First-principles data

## Sc6Ru5Ge (Immm), neutral Sc-on-Ru antisite (site 2 of 3), 24-atom cell, from the pure elements
DFT-PBEsol results
defect formation energy: 1.44 eV